Calculated properties

a-SiO<sub>2</sub> surface with an areal OH density of 4.1 × 10¹⁴ cm⁻², reaction O-H* + O-PO(OMe)2* → (O)2PO(OMe)* + MeOH (later ligand exchange; following O-H* + PO(OMe)3 → O-PO(OMe)2* + MeOH; the grafted P is bonded to one O of the surface), 1.45 nm² cell | r2SCAN+rVV10 (remark: one patch of a glass that a learned potential made) | slab HOMO energy vs. vacuum before reaction: -7.75 eV | energy of the slab's lowest unoccupied state relative to the vacuum level before reaction: -1.61 eV | Δμ<sub>⊥</sub> per cell (TS minus unreacted surface, positive toward vacuum): 0.04 e Å
m-hafnia, Sn<sub>Hf</sub>–C<sub>O</sub>, in its lowest form at each charge | HSE06 hybrid DFT (remark: not checked against measurements) | minimum principal component of the elastic dipole tensor, charge state +4, Fermi level at the valence band maximum (positive for expansion): 5.7 eV | middle of the three eigenvalues of the elastic dipole P, charge state q = +4, Fermi level pinned at the VBM, P > 0 for expansion: 25.8 eV | largest principal value of the elastic dipole tensor in charge state +4 with the Fermi level at the VBM (positive for lattice expansion): 28.1 eV
gas-phase reaction Cu(OH) → Cu + OH | CCSD(T)//PBE0-D3(BJ) (remark: not checked against measurements; a large T1 diagnostic; the program warned about an electronic state) | enthalpy of bond dissociation at 298 K: 316.8 kJ mol⁻¹
the gas-phase protolysis Al(CH3O)(CH3)Cl + CH3OH → Al(CH3O)2Cl + CH4 | transition-state theory with Eckart tunneling on PW6B95-D3(BJ)//ωB97X-D3(BJ) (remark: the same calculation in ωB97M-V missed its lab check on rates; overstated, as the saddle lies below the reactants) | log₁₀ of the rate coefficient in cm³ molecule⁻¹ s⁻¹ at 100 °C in the high-pressure limit: -13.4 | log₁₀ of the rate coefficient in cm³ molecule⁻¹ s⁻¹ at 200 °C in the high-pressure limit: -13.7 | log₁₀ of the rate coefficient in cm³ molecule⁻¹ s⁻¹ at 300 °C in the high-pressure limit: -13.8 | log₁₀ of the rate coefficient in cm³ molecule⁻¹ s⁻¹ at 400 °C in the high-pressure limit: -13.8
WSi<sub>2</sub> (tungsten disilicide) in No. 139, C11b structure, in tension along [111], other stresses relaxed | r2SCAN meta-GGA | effective elastic modulus of the slowest sound wave at tensile strain ε = 10%: 108.4 GPa
vacant As site near the boundary between HfO<sub>2</sub> and GaAs(110), 0.9 Å into the GaAs from interface 1, the upper (110) face of GaAs against HfO2, at a site bonded to 3 Ga + 1 Hf | HSE06 hybrid DFT (remark: one site in one model; one charge is only metastable; includes a wider rearrangement of the stack; not converged with the cell's size; this method missed its lab check; includes rebonding) | 1D configuration coordinate offset ΔQ, charge states +3/+1: 30.5 amu^½ Å
the reaction Rh(acac)(cod)* → Rh(acac)* + cod* on Rh(111) precovered with 5.1 O per nm², 1.57 nm² cell, acac: acetylacetonate, cod: 1,5-cyclooctadiene | RPBE//rev-vdW-DF2 (remark: the barrier may be far too high, as the path may not begin at the reactant's lowest pose; any barrier to entering the layer is left out; only an estimate, as no saddle converged) | transition-state energy referenced to the vapor-phase reactant: 3.72 eV
MgZn3Se4 in P-43m, Ba on Zn's site, an ordered alloy | DD-RSH-CAM | (+/0) thermodynamic transition level above the valence band edge: 0.34 eV | donor ionization energy (+/0): 3.03 eV
(OH + H)/Si<sub>0.5</sub>Ge<sub>0.5</sub>(100) (Si–OH and Ge–H on each dimer, alternate sides of the row), C atom (in C2H5; bonded to 2 H and C, and to Si of the surface) of reacted ZnEt2 (split into C2H5Zn (on Ge and O) and C2H5 (on Si)), coverage 0.82 per nm² | r2SCAN ΔSCF on r2SCAN+rVV10 geometries (remark: its lab check passed, but had no case like this; one random arrangement of the alloy; other products may be lower) | binding energy E<sub>b</sub> of the carbon 1s level with respect to the vacuum level of the surface without adsorbates (calibrated to one measured line): 288.42 eV
hafnon (hafnium orthosilicate), B<sub>Si</sub>–Al<sub>Si</sub>, in its lowest form at each charge | HSE06 hybrid DFT (remark: the pair may not be bound; not checked against measurements) | minimum principal component of the elastic dipole tensor, charge state -2, Fermi level at the valence band maximum (positive for expansion): -1.7 eV | middle of the three eigenvalues of the elastic dipole P, charge state q = -2, Fermi level pinned at the VBM, P > 0 for expansion: -1.5 eV | largest principal value of the elastic dipole tensor in charge state -2 with the Fermi level at the VBM (positive for lattice expansion): 1.5 eV
La at the Σ9 symmetric tilt boundary with GB plane (114) and tilt axis [1-10] in bcc Mo, one solute atom per 0.84 nm² | r2SCAN meta-GGA (remark: this method missed its lab check) | solute binding energy at the most stable site relative to a substitutional site in bulk Mo, negative if bound: -3.15 eV
amorphous indium-gallium oxide (1:1 In:Ga), O atom (bonded to 1 In and 2 Ga; 3.22 Å from the defect) at interstitial H (charge -1; as H on metal; nearest metals In at 1.8 Å, Ga at 2.9 Å, Ga at 3.0 Å, Ga at 3.2 Å and Ga at 3.3 Å) | HSE06 on r2SCAN geometries (remark: such values missed their lab check; a learned potential made the glass; usually not the lowest form at this charge) | C_Q(¹⁷O): -6.12 MHz
the reaction Si2Cl6* → SiCl2SiCl3* + Cl* on Si-terminated CoSi2(111) precovered with 3.4 acac per nm², 1.49 nm² cell, acac: acetylacetonate | r2SCAN+rVV10//rev-vdW-DF2 (remark: the same calculation in rev-vdW-DF2 missed its lab check on clean surfaces' barriers; the layer has a lower arrangement that the search missed; counts from the reactant's rearranged layer; the top may be too high, as its layer is in a higher form than the reactant's; the barrier may be too low, as DFT didn't follow the whole path) | transition-state energy referenced to the vapor-phase reactant: 1.52 eV
gas-phase oxidative addition Rh(hfac)(CO)<sub>2</sub> + H<sub>2</sub> -> RhH<sub>2</sub>(hfac)(CO)<sub>2</sub> (hfac = hexafluoroacetylacetonate), hfac: hexafluoroacetylacetonate | PW6B95-D3(BJ)//ωB97X-D3(BJ) (remark: the same calculation in ωB97M-V missed its lab check on transition metals' reaction enthalpies) | reaction enthalpy ΔH<sub>r</sub> (298 K): 44.5 kJ mol⁻¹
pristine aluminum (111) substrate, surface Al atom (bonded to 9 Al, and to Sn of the adsorbate; 0.1 Å above the adsorbate-free surface's top heavy atom) beside intact adsorbed Sn(NMe2)4, coverage 0.91 per nm² | r2SCAN+rVV10 (remark: partly dissociated, with a bond stretched by over 18%; at best metastable, as a reacted form is lower) | smallest bonded Al–Al distance: 2.81 Å | max. Al-Al bond distance: 2.93 Å | Al(surface)-Sn(adsorbate) bond distance: 2.99 Å
AlN in P63mc, Be on Al's site at the threading edge (a-type) dislocation, Burgers vector 1/3⟨11-20⟩, line along [0001], glide plane (1-100), core structure: 4 ring, one defect per 10.0 Å of line | dielectric-dependent r2SCAN hybrid on r2SCAN geometries (remark: the same calculation in r2SCAN missed its lab check in Si; the clean core has a lower form, which was corrected for) | segregation energy to the dislocation for charge state -1, sign chosen so that positive means attraction: 1.89 eV